DFT results

PBEsol+D3 run on GaAl2Cd3As3Se3 [Cm] (remark: doubtful: it includes the strain energy of another functional's geometry) finished: energy of mixing from CdAlAsSe and CdGaAsSe in the R3m structure = 1.018 meV/atom